Calculated properties

B3N4Sb [Pmm2, No. 25] | PBE+D3(BJ) | volume per atom 13.1 Å³ per atom
AgLiS (silver lithium sulfide) [Cmcm, No. 63], +2% biaxial strain in the (010) plane | PBE+D3(BJ) | calculated bandgap 1.56 eV